Calculated properties

compound	space group	system	method	remark	EA [eV]	measured
CuAl2SiN4	P-6m2	(11-20) surface, 6.3 Å film	DFT-PBE	-	4.8	-
CdHgTe2	P3m1	(11-20) surface, 4.6 Å film	DFT-PBE	-	3.1	-
YAlO3 (yttrium aluminum oxide)	-	(11-20)-oriented slab, approximately 8 Å thick, indexed in the ordered unit cell, with S on the outermost O sites	DFT-PBEsol	-	4.4	-
α-LiAlO2	R-3m	(11-20) surface, 7.0 Å film	r²SCAN+D4	-	2.0	-
zinc-blende GaAs	F-43m	(110) surface, 12.2 Å film	DFT-PBEsol	-	4.0	electron affinity = 4.07 eV (single crystal, (110) face, photoelectric threshold minus gap)
O3-MoLiO2	-	(11-20) surface plane, 5.5-Å-thick slab	DFT (LDA)	-	3.2	-
TaVO5 (tantalum vanadium oxide)	P2_1/m	(010) surface plane, 3.7-Å-thick slab	LDA+U	-	5.0	-
rutile SnO2	-	(100) surface plane, 7.2-Å-thick slab	DFT-PBEsol	-	6.4	SnO2 (P42/mnm): electron affinity = 4.5 eV
HfSn3S8 (hafnium tin sulfide)	-	two-dimensional crystal	r²SCAN+rVV10	-	5.8	-
Ge3STe2	Cm	(010) surface plane, 6.1-Å-thick slab	HSE06@PBE	-	4.1	-
Bi2S2Se	-	sheet	DFT-HSE06	doubtful	4.9	-
SnPbSeTe	R3m	(11-20) surface plane, 4.5-Å-thick slab	DFT (LDA)	-	3.7	-